Calculated properties

Within HSE06, a neutral Zn-on-Sr antisite in BaSrZnWO6 (F-43m) (40-atom cell, from the pure elements) (remark: doubtful: it includes the strain energy of another functional's geometry) is found to have a formation energy of 7.11 eV. Within SOGGA, a neutral vacancy on the Cu sublattice in GaCuZr (Imm2) (24-atom supercell, referenced to the pure elements) (remark: doubtful: it includes the strain energy of another functional's geometry) is found to have a formation energy of 1.79 eV. Within PET-OMat-S (machine-learned potential), neutral antisite Mn on the Ga sublattice in Ga2MnTa (P4/mmm) (32-atom supercell, referenced to the pure elements) is found to have a formation energy of 0.07 eV. A neutral vacancy on the Zr sublattice in Mo2V3ZrN6 (P3m1) (48-atom supercell, referenced to the pure elements) was studied in PET-MAD-S 1.6 (machine-learned potential), where its formation energy equals 1.61 eV. A neutral As interstitial in LaY3As4 (Cmmm) (48-atom cell, from the pure elements) was studied in LDA (remark: doubtful: it includes the strain energy of another functional's geometry), where its formation energy equals 1.89 eV. Within LDA, a neutral vacancy on the Sb sublattice in CuRbCs4Sb2 (R-3m) (32-atom supercell, referenced to the pure elements) (remark: doubtful: it includes the strain energy of another functional's geometry) is found to have a formation energy of 3.28 eV. Within r²SCAN, neutral interstitial Li in Li3As (P63/mmc) (As-rich environment, 24 atoms per supercell) is found to have a formation energy of 2.10 eV. Neutral antisite Tl on the K sublattice in TlK2Cl3 (Immm) (30-atom supercell, referenced to the pure elements) was studied in MACE-MPA-0 (machine-learned potential), where its formation energy equals 1.86 eV.